First-principles data

Calculations on In3P2Sb (P3m1) with r2SCAN+D3(BJ) (remark: doubtful) yield an elastic constant C44 of 24.77 GPa, a Poisson's ratio (Hill average) of 0.305, a Vickers hardness (empirical estimate) of 3.797 GPa, a longitudinal speed of sound in a polycrystal of 4.170 km/s, a transverse speed of sound in a polycrystal of 2.207 km/s and an elastic Debye temperature of 241.0 K.

With PBE, we obtain for GeBiSb3Te7 (P3m1) (remark: doubtful: it includes the strain energy of another functional's geometry) a formation energy of -0.14 eV/atom.

Calculations on CaZn5O6 (P3m1) with MACE-MPA-0 (machine-learned potential) (remark: doubtful: the cell is unstable against strain in DFT) yield an elastic constant C44 of 3.43 GPa and a Poisson's ratio (Hill average) of 0.433.

Calculations on BaPbTi2O6 (Imm2) with PBE yield a lattice constant a of 5.752 Å, a lattice constant b of 7.868 Å, a lattice constant c of 5.866 Å, a density of 6.709 g/cm³, a mean distance to the nearest neighbour of 2.017 Å and a shortest distance from Ti to its first shell of neighbours of 1.836 Å.

With PET-OMat-S (machine-learned potential), we obtain for Ni2Cu3 (C2/m) (-2.4% (001) biaxial strain) an energy relative to the unstrained cell of 10.74 meV/atom and a mean in-plane stress, positive in tension of -6.593 GPa.

Calculations on ordered Sn0.75Ge0.25O2 (Immm) with PBE yield a volume of 11.9 Å³/atom.

Calculations on RhPtCd4 (I4/mmm) with MACE-MPA-0 (machine-learned potential) yield a formation energy of -0.26 eV/atom.

Calculations on lacunar spinel Mo4AlS8 (F-43m) with HSE06 yield a calculated band gap of 0.00 eV.